Simulation summary

ZnSe, point defect As_i
functional: r2SCAN
remark: the guest may have taken a host atom's site
Q_Bader(As), q = +3: 0.63 e

LiNbO3-type LiTaO3, point defect As_Ta
functional: r2SCAN
remark: this charge state isn't settled
Q_Bader(As), q = +2: 2.96 e

zinc blende BP (F-43m), point defect As_P
functional: r2SCAN
Q_Bader(As), q = 0: -0.26 e

InP, point defect As_i
functional: r²SCAN+rVV10
remark: the guest may have taken a host atom's site
Q_Bader(As), q = +2: -0.63 e
Q_Bader(As), q = +1: -0.69 e
Q_Bader(As), q = 0: -0.82 e